r2SCAN gives interstitial O near the interface of SiO2 on the polar faces of 4H-SiC (model 3) (5.6 Å into the 4H-SiC from interface 1, the Si face, (0001), of 4H-SiC against SiO2, bonded to 1 C + 2 Si at charge +2, bonded to 4 Si at charge -2) (remark: one site in one model; its depth differs with its charge; the same calculation in HSE06 missed its lab check) an effective U for charge state +1 of 0.50 eV.

HISS predicts that gallium on the arsenic site near the interface of Al₂O₃ on cation-terminated In₀.₅Ga₀.₅As(001) (site bound to 2 Ga and 2 In in In₀.₅Ga₀.₅As, 0.7 Å from interface 2, where its lower cation-terminated (001) face meets Al₂O₃) (remark: one site in one model; includes a wider rearrangement of the stack; the defect moves or rebonds away from this site; not converged with the cell's size; its depth differs with its charge; the same calculation in HSE06 missed its lab check) has an effective U for charge state 0 of 0.68 eV.

r2SCAN predicts that a near-interface H interstitial at coherently strained Al₀.₅Ga₀.₅N on GaN(0001) (in GaN, 5.1 Å from interface 2 on its N face (0001̄) facing Al₀.₅Ga₀.₅N, relaxed with 1 N bond(s) at charge +1 and 3 Ga bond(s) at charge -1) (remark: one site in one model; its depth differs with its charge; the same calculation in HSE06 missed its lab check) has an effective U for charge state 0 of -1.63 eV.

HISS gives H interstitial close to the Ge(001)/Al₂O₃ interface (3.9 Å into Ge from interface 1, upper Ge(001)/Al₂O₃ interface, 2 Ge bonds at q = +1, 1 Ge bonds at q = -1) (remark: one site in one model; the same calculation in HSE06 missed its lab check) an effective U for charge state 0 of -0.01 eV.

HISS predicts that interstitial O near the interface of amorphous HfO2 on amorphous Al2O3 (1.8 Å into the amorphous HfO2 from interface 1, bonded to 2 Al + 1 O at charge +2, bonded to 4 Al at charge -2) (remark: one site in one model; the defect moves or rebonds away from this site; its depth differs with its charge; the same calculation in HSE06 missed its lab check) has an effective U for charge state +1 of -0.42 eV.

HSE06 gives V_Al near the SiO₂/Al₀.₂₅Ga₀.₇₅N interface on the polar faces of Al₀.₂₅Ga₀.₇₅N (Al₀.₂₅Ga₀.₇₅N (0001̄) N-face against SiO₂, interface 2, 3.9 Å into Al₀.₂₅Ga₀.₇₅N, site bonded to 4 N) (remark: one site in one model; the defect moves or rebonds away from this site; not converged with the cell's size; this method missed its lab check) an effective U for charge state +3 of 1.20 eV.

r2SCAN gives V_N near the Si₃N₄/Al₀.₂₅Ga₀.₇₅N interface on the polar faces of Al₀.₂₅Ga₀.₇₅N (5.9 Å deep in Al₀.₂₅Ga₀.₇₅N from interface 2, the N-polar (0001̄) face of Al₀.₂₅Ga₀.₇₅N in contact with Si₃N₄, coordinated by 2 Al and 2 Ga) (remark: one site in one model; the same calculation in HSE06 missed its lab check) an effective U for charge state 0 of 0.33 eV.

HSE06 predicts that an O vacancy near the interface of SiO2 on Si3N4 (model 2) (layer: amorphous SiO₂, distance from interface 1: 3.2 Å, bonded atoms: 2 Si) (remark: one site in one model; this method missed its lab check) has an effective U for charge state +1 of -1.51 eV and an effective U for charge state 0 of 4.70 eV.

TASK gives a silicon vacancy near the interface of silicon pseudomorphic to Si₀.₇₅Ge₀.₂₅(001) (2.0 Å from interface 1 into the Si, bonded to 4 Si atoms) (remark: one site in one model; a nearby site is lower; a lower state of another sort isn't counted; the same calculation in HSE06 missed its lab check) an effective U for charge state +1 of 0.07 eV, an effective U for charge state 0 of 0.67 eV and an effective U for charge state -1 of 0.15 eV.

TASK predicts that interstitial Si near the interface of Si4O5N2 on Si(001) (4.4 Å into the amorphous Si4O5N2 from interface 1, bonded to 1 N + 1 O at charge +2, bonded to 1 H + 1 N + 1 O + 1 Si at charge 0) (remark: one site in one model; the defect moves or rebonds away from this site; the same calculation in HSE06 missed its lab check) has an effective U for charge state +1 of -2.37 eV.

TASK predicts that O_i near the a-HfO₂/a-InGa₃Zn₂O₈ interface (distance 0.0 Å into a-HfO₂ from interface 2, bonding: 2 O (q = +2), 2 Hf + 1 In + 1 Zn (q = -2)) (remark: one site in one model; the defect moves or rebonds away from this site; its depth differs with its charge; the same calculation in HSE06 missed its lab check) has an effective U for charge state +1 of 0.65 eV.

HISS predicts that O_i near the a-HfO₂/a-In₃GaZn₂O₈ interface (within amorphous In₃GaZn₂O₈, 5.4 Å off interface 2, attached to 2 O in charge state q = +2, to 2 In and 1 Zn in charge state q = -2) (remark: one site in one model; includes a wider rearrangement of the stack; the defect moves or rebonds away from this site; not converged with the cell's size; its depth differs with its charge; the same calculation in HSE06 missed its lab check) has an effective U for charge state 0 of 1.19 eV and an effective U for charge state -1 of -0.90 eV.